According to PBE, GaAl$_{2}$As$_{3}$ (I$\bar{4}$m2, tetragonal) (under uniaxial strain of +2% in the [001] direction) has an electron effective mass of 0.09 m_0.
According to SCAN, InAl4P5 (R3m) (-2% uniaxial strain along [0001]) has an electron effective mass of 0.35 m_0.
At the PBEsol level, Pb$_{2}$BiTaO$_{6}$ (Amm2, orthorhombic) (under biaxial strain of -2.25% in the (001) plane, other dimensions fixed) shows an electron effective mass of 0.49 m_0.
At the revPBE level, Hf$_{2}$SnPtS$_{8}$ (P2/m, monoclinic) (remark: doubtful) shows an electron effective mass of 0.51 m_0.
According to optB88-vdW, Lu$_{2}$Te$_{3}$ (R$\bar{3}$c, rhombohedral) (remark: doubtful: the cell isn't fully relaxed) has an electron effective mass of 0.49 m_0.
According to r²SCAN+D3(BJ), CuC$_{5}$N$_{3}$H$_{4}$S (P2$_{1}$, monoclinic) ((001) in-plane biaxial strain of -0.5%) (remark: doubtful) has an electron effective mass of 6.18 m_0.
According to PBEsol+U, CsAuF$_{2}$ (R$\bar{3}$m, rhombohedral) (remark: doubtful: the gap is so narrow that the bands may be inverted) has an electron effective mass of 0.50 m_0.
According to rev-vdW-DF2, KPS$_{3}$ (C2/m, monoclinic) (remark: doubtful) has an electron effective mass of 1.70 m_0.
At the PBE level, GaYN2 (Pmc21) shows an electron effective mass of 0.24 m_0.
At the PBEsol level, SiGe (Imm2, orthorhombic) shows an electron effective mass of 0.25 m_0.
According to PBEsol, CdSc$_{2}$O$_{4}$ (R3m, rhombohedral) has an electron effective mass of 0.44 m_0.
At the r²SCAN level, yavapaiite-type BaSnP$_{2}$O$_{8}$ shows an electron effective mass of 0.63 m_0.
According to PBEsol, InScAl2O6 (I-42m) has an electron effective mass of 0.52 m_0.
According to PBE, ZrSiC$_{2}$ (P6$_{3}$mc, hexagonal) ((0001) in-plane biaxial strain of -2.4%) has an electron effective mass of 0.45 m_0.
According to PBEsol, HfSnO$_{4}$ (P2$_{1}$/m, monoclinic) ((010) in-plane biaxial strain of -0.5%) has an electron effective mass of 0.42 m_0.
According to PBE, Mg$_{2}$GeSnO$_{6}$ (Cc, monoclinic) (under biaxial strain of +1.5% in the (100) plane, other dimensions fixed) has an electron effective mass of 0.35 m_0.
According to PBE, InGaO$_{3}$ (R$\bar{3}$, rhombohedral) has an electron effective mass of 0.18 m_0.
According to PBEsol, BaSrTi$_{2}$O$_{6}$ (Cm, monoclinic) ((010) in-plane biaxial strain of +0.8%) has an electron effective mass of 0.86 m_0.
According to r²SCAN, NaRb3H4 (C2) has an electron effective mass of 0.53 m_0.
At the AM05 level, In$_{2}$AlN$_{3}$ (P3m1, trigonal) ((0001) in-plane biaxial strain of +1%) shows an electron effective mass of 0.07 m_0.
According to GLLB-SC, an atomically thin sheet of HgI$_{2}$ has an electron effective mass of 0.50 m_0.
At the r²SCAN level, Hf$_{2}$Zr$_{2}$S$_{7}$Se (Cm, monoclinic) shows an electron effective mass of 0.33 m_0.
According to PBE, Ag$_{2}$CO$_{3}$ (P$\bar{1}$, triclinic) (in the Na$_{2}$CO$_{3}$ lattice) has an electron effective mass of 0.54 m_0.
At the PBE+D3 level, alpha-LiSiNO (uniaxial [010] strain of -3.6%, laterally clamped) shows an electron effective mass of 0.50 m_0.
According to PBE+D3(BJ), InGa$_{7}$Se$_{7}$S (P3m1, trigonal) (under uniaxial strain of -1% in the [11$\bar{2}$0] direction) has an electron effective mass of 0.12 m_0.
At the PBEsol level, Ba$_{3}$HfTi$_{2}$O$_{9}$ (P4/mmm, tetragonal) shows an electron effective mass of 0.61 m_0.
According to LDA+U, an atomically thin sheet of CrMoO$_{6}$ (ε$_{biax}$ = -0.5% in plane) has an electron effective mass of 0.81 m_0.
At the PBE+D3(BJ) level, Al2SeS (P-6m2) shows an electron effective mass of 0.50 m_0.
According to revTPSS, YInN$_{2}$ (P3m1, trigonal) has an electron effective mass of 0.17 m_0.
According to r²SCAN, Ga6PAs5 (P3m1) has an electron effective mass of 0.07 m_0.
According to PBE, an atomically thin sheet of As$_{4}$Se$_{3}$S$_{3}$ (uniaxial strain of +1% parallel to the shortest primitive vector) has an electron effective mass of 0.91 m_0.
According to LDA, BaSrZr$_{2}$O$_{6}$ (Pmm2, orthorhombic) has an electron effective mass of 0.56 m_0.